r2SCAN with HSE06 band edges gives the Li_Cd defect in tricadmium silicate (Cd3SiO5) (space group P4/nmm, #129) (Wyckoff position 4d (0, 0, 0), growth conditions most favorable for the defect) (remark: further charges may be stable) a formation energy with Fermi level in mid gap of 1.51 eV.
r2SCAN+rVV10 predicts that the chalcopyrite MgSnAs2(001) surface (terminated by half a plane of As over MgSn, from the bulk band edges) has an electron affinity of 4.36 eV.
r2SCAN with HSE06 band edges predicts that the N_O defect in NaBa4Sb3O12 (space group Im-3m, #229) (12d site (0.25, 0, 0.5), growth conditions most favorable to the defect) has a formation energy with Fermi level in mid gap of 3.33 eV.
DFT (r2SCAN) gives the CuCrSnS4(110) surface (space group Imma, #74) (terminated by half a plane of Cu over S) a tensile surface stress averaged over directions of 0.3 N/m.
DFT (r2SCAN) gives the Ga2Hf5N3(10-11) surface (space group R-3m, #166) (terminated by Ga over Hf, Hf, N, N and Hf) a work function of 3.65 eV.
r2SCAN+rVV10 gives the (100) surface of CH3N5OZn (space group Pbcm) (ending in H over O, from the bulk band edges) an electron affinity of 1.29 eV.
r2SCAN on a learned potential's paths gives V_O migration in bismuth dioxide (BiO2) (space group C2/c, #15) (ion charge: -2, path: the easiest that leads in all three directions) a migration barrier in all three directions of 1.04 eV.
r2SCAN+rVV10 predicts that MnGaSe3 (space group Cmc21, #36) has a layer work function of 5.54 eV, a layer net moment of 4 μB per formula unit, a layer thickness between outermost nuclei of 7.25 Å, a layer spacing in the crystal of 9.69 Å and a shortest contact between layers of 3.80 Å.